Computed values

formula & case & theory & remark & result \\
\hline
the aqueous cleavage of the Si-C bond of Si(OH)3-CH2OH (a cluster model of a low-k film, as made or after a plasma) by OH⁻ & 3 further explicit waters, etchant at 1 mol/L, associative path & ωB97M-V/SMD//B3LYP-D4 & this method missed its lab check & activation free energy at 25 °C (largest rise from the reactants or any earlier minimum) 110.3 kJ/mol; log10 of the reaction rate per bond in 1/s from the Eyring equation at 25 °C with 1 M etchant -6.5; Eyring log(k2/M⁻¹ s⁻¹) per bond at 25 °C and infinite dilution -5.3 \\
alpha-PdCl₂(110) & reaction Pd(acac)* + Cl* → Pd vacancy + PdCl(acac)(g) at a top Pd atom (originally bonded to 4 Cl), 1.55 nm² cell & RPBE//r2SCAN+rVV10 & not checked against measurements; a state may be metastable & ΔE_des of the etch product 0.71 eV \\